{"formula": "short-circuited TiN(111)/Al0.67Sc0.33N(0001)/TiN(111) capacitor with a wurtzite film and Ti-terminated electrodes", "case": "8 cation planes thick, ordered alloy with zigzag chains of the rarer cation, rock-salt TiN strained to fit the film, single domain, with In in place of all the outermost cations at its top interface, polarized away from the top interface", "xc": "LDA on r2SCAN+rVV10 geometries", "remark": "the same calculation in HSE06 missed its lab check; the electrode is strained by up to 5.6%; an interface reacted", "conduction-band offset from the electrode Fermi level (P away from the interface) [eV]": 1.53, "n-type Schottky barrier with polarisation pointing towards the interface [eV]": 1.30, "hole barrier height for polarization directed away from the interface [eV]": 1.12, "hole Schottky barrier height with polarization pointing toward the interface [eV]": 1.35}
{"formula": "short-circuited TiN(111)/Pca2_1-Hf0.5Zr0.5O2(001)/TiN(111) heterostructure with each electrode terminated by its Ti plane", "case": "8 cation planes thick, ordered alloy, at +1% biaxial strain, rock-salt TiN strained to fit the film, abrupt single-domain model, polarization counted from cubic fluorite", "xc": "RPBE on r2SCAN+rVV10 geometries", "remark": "the same calculation in HSE06 missed its lab check", "conduction-band offset from the electrode Fermi level (P away from the interface) [eV]": 0.70, "n-type Schottky barrier with polarisation pointing towards the interface [eV]": 0.63, "hole barrier height for polarization directed away from the interface [eV]": 3.46, "hole Schottky barrier height with polarization pointing toward the interface [eV]": 3.53}